First-principles data

Within r²SCAN, triclinic TiAgO3 (P-1, #2) is found to have a bulk modulus of 113 GPa. Within r²SCAN, La2Ru5Si4 (Fmmm) is found to have an ε_2^inter(3 eV) of 12 and an ε_2^inter(5 eV) of 7.6. Within r²SCAN, tetragonal CaSrSi (P4/nmm, #129) is found to have a mean Bader charge on strontium atoms of 1.28 e, a mean Bader charge on calcium atoms of 1.36 e and a mean Bader charge on silicon atoms of -2.64 e. Within r²SCAN, trigonal Ga4Mn8CN3 (P-3m1, #164) is found to have a worst-axis ρ_0λ of 49.8 ×10⁻¹⁶ Ω m².